First-principles data

1. In4Al3P7 (R3m), neutral vacant P site (VP) (site 5 of 7), 42-atom simulation cell, with respect to the elemental phases: PBEsol defect formation energy 2.2 eV
2. Ti2RuB2 (P4/mbm), neutral Ti vacancy, 30-atom cell, from the pure elements: r2SCAN defect formation energy 5.4 eV
3. Mg2Sn3ZnO6 (Pm), neutral vacant Mg site (VMg) (site 1 of 2), 24-atom simulation cell, with respect to the elemental phases: optPBE-vdW (remark: doubtful) defect formation energy 6.0 eV
4. Hf2Ta3VC6 (C2/m), neutral vacant C site (Va_C) (next to 3 Hf and 3 Ta), 36-atom simulation cell, with respect to the elemental phases: HSE06 (remark: doubtful: it includes the strain energy of another functional's geometry) defect formation energy 0.8 eV
5. La3P2 (R-3m), neutral La vacancy (3-fold site), 35-atom cell, P-rich: r2SCAN defect formation energy 0.4 eV
6. Co5Ni2Al5 (C2), neutral Co-on-Ni antisite, 36-atom cell, from the pure elements: PET-OMat-S (machine-learned potential) defect formation energy 0.2 eV
7. Zr2PtPd5 (Pbam), neutral vacant Zr site (VZr), 32-atom simulation cell, with respect to the elemental phases: MS-PBEl (remark: doubtful: it includes the strain energy of another functional's geometry) defect formation energy 4.0 eV
8. Pt7PdGe3Si5 (Pm), neutral vacant Ge site (VGe) (next to 2 Ge, 2 Pd and 4 Pt), 32-atom simulation cell, with respect to the elemental phases: MS-PBEl (remark: doubtful: it includes the strain energy of another functional's geometry) defect formation energy 1.0 eV